H abstraction from adsorbed BHOC(CH3)(CHC(CH3)(O)), giving BOC(CH3)(CHC(CH3)(O))* + H*, on Ru(0001) / harmonic transition-state theory on r²SCAN+rVV10//rev-vdW-DF2 (remark: the same calculation in rev-vdW-DF2 missed its lab check on barriers) / log10 of the forward rate coefficient in s⁻¹ at 200 °C: 10.2 / log10 of the forward rate coefficient in s⁻¹ at 300 °C: 10.7 / log10 of the forward rate coefficient in s⁻¹ at 400 °C: 11.1 / log10(k_rev/s⁻¹) at 300 °C, per site at unit coverages: 10.5
the reaction CH3CH2CH2CH* → CH3CH2CH2C* + H* on Ir(211) / harmonic transition-state theory on rev-vdW-DF2 (remark: this method missed its lab check on barriers) / log10 of the forward rate coefficient in s⁻¹ at 200 °C: 10.7 / log10 of the forward rate coefficient in s⁻¹ at 300 °C: 11.2 / log10 of the forward rate coefficient in s⁻¹ at 400 °C: 11.5 / log10(k_rev/s⁻¹) at 300 °C, per site at unit coverages: 5.7
CH2C* + O* -> CHC* + OH* on Mo (321) / harmonic transition-state theory on optB88-vdW//rev-vdW-DF2 (remark: the same calculation in rev-vdW-DF2 missed its lab check on barriers) / log10 of the forward rate constant in s⁻¹ at 200 °C, per site at unit coverages: 0.0 / log10 of the forward rate constant in s⁻¹ at 300 °C, per site at unit coverages: 2.4 / log10 of the forward rate constant in s⁻¹ at 400 °C, per site at unit coverages: 4.0 / log10(k_rev/s⁻¹) at 300 °C, per site at unit coverages: 2.6
reaction Rh(CH2CHCHCH2)(Cp)* + O* → Rh(CH2CHCHCH2)* + cyclo[CH(O)CHCHCHCH]* on Rh(111) / harmonic transition-state theory on RPBE//rev-vdW-DF2 (remark: a lower path, on which other bonds change too, may exist; only an estimate, as no saddle converged) / log10 of the forward rate constant in s⁻¹ at 200 °C, per site at unit coverages: -4.4 / log10 of the forward rate constant in s⁻¹ at 300 °C, per site at unit coverages: -1.5 / log10 of the forward rate constant in s⁻¹ at 400 °C, per site at unit coverages: 0.6 / log10(k_rev/s⁻¹) at 300 °C, per site at unit coverages: 3.1